Calculated properties

## perovskite BaTiO3 with 1 Mg for Ba in 8 formula units, stress-free, space group P4mm
HSE06 on r2SCAN+rVV10 geometries results
remark: not checked against measurements
calculated bandgap energy: 3.3 eV

## sphalerite-type ZnO with Ca occupying 33.3% of the cation sublattice, fully relaxed, single Zn32Ca16O48 SQS
r2SCAN+rVV10 results
remark: the same calculation in HSE06 missed its lab check
calculated bandgap energy (counting any defect levels): 2.0 eV

## polar orthorhombic (Pca21) Hf0.5Zr0.5O2 with Mg on 3.12% of the cation sites and compensating vacancies on 1.56% of the O sites, (111) film at -3% biaxial strain, one quasi-random Zr16Hf15MgO63 cell
HSE06 on r2SCAN+rVV10 geometries results
remark: not checked against measurements
calculated bandgap energy (counting any defect levels): 5.3 eV

## rutile TiO2 with 1 Ca for Ti and 2 F for O in 16 formula units, lowest arrangement found, stress-free, space group P1
DFT-LDA results
remark: not checked against measurements; the rutile cell can't hold a distortion that may lower it
calculated bandgap energy: 1.9 eV

## ZrO2:N in the monoclinic P21/c phase, N on 3.12% of the anion sublattice, compensating V_O on 1.56% of sites, epitaxially constrained to the polar phase's +2% biaxially strained (111) plane, in its own most stable orientation, Zr32O61N2 cell
HSE06 on r2SCAN+rVV10 geometries results
remark: not checked against measurements
calculated bandgap energy (counting any defect levels): 4.6 eV

## rutile-based superlattice of TiO2 and ZrO2 layered parallel to the (100) plane, 5 + 1 cation layers per period, relaxed at zero stress, P2
HSE06 on r2SCAN+rVV10 geometries results
remark: not checked against measurements; the rutile cell can't hold a distortion that may lower it
calculated bandgap energy: 3.5 eV

## t-phase Hf0.5Zr0.5O2 (P42/nmc) with 3.12% Sr (cation-site basis) and 1.56% compensating O vacancies (O-site basis), Zr16Hf15SrO63 SQS supercell, one configuration, matched to the polar phase's (111) plane at +1% biaxial strain, own lowest-energy orientation
r2SCAN+rVV10 results
remark: not checked against measurements; the tetragonal cell is distorted, and is tetragonal only on average
calculated bandgap energy (counting any defect levels): 4.5 eV

## scandium-doped wurtzite GaN (8.33% of cation sites), (0001) film, -1% biaxial strain, one Ga44Sc4N48 SQS, lowest-barrier unconstrained switching path found, 48 f.u.
HSE06 on r2SCAN+rVV10 geometries results
calculated bandgap energy (at the transition state): 3.4 eV

## Ca-Zr codoped zincblende AlN with 25% and 25% of the cations replaced, respectively, fully relaxed, single Al24Ca12Zr12N48 SQS
r2SCAN meta-GGA results
remark: the same calculation in HSE06 missed its lab check
calculated bandgap energy (counting any defect levels): 1.7 eV

## the 180° domain wall on (31-40) in wurtzite CdSe, an IDB* with a kink every 3½ cells, whose step moves those kinks
r2SCAN+rVV10 results
remark: not checked against measurements; small changes of the gap are unreliable
calculated bandgap energy (of a single domain, on the supercell's k-mesh): 1.1 eV
calculated bandgap energy (with the walls, on the supercell's k-mesh): 1.1 eV
VBM shift relative to a single domain: 0.00 eV
ΔEc relative to a single domain: 0.03 eV

## In-doped monoclinic HfO2 (P21/c) with In on 6.25% of cation sites and charge-compensating vacancies on 1.56% of O sites, Hf30In2O63 SQS supercell, one configuration, matched to the polar phase's (111) plane at 0% biaxial strain, own lowest-energy orientation
r2SCAN meta-GGA results
remark: not checked against measurements
calculated bandgap energy (counting any defect levels): 4.0 eV

## polar orthorhombic (Pca21) ZrO2 with Lu on 12.5% of the cation sites and compensating vacancies on 3.12% of the O sites, stress-free, one quasi-random Zr28Lu4O62 cell, lowest unconstrained path found for polarization reversal in 32 formula units
HSE06 on r2SCAN+rVV10 geometries results
calculated bandgap energy (at the transition state): 5.2 eV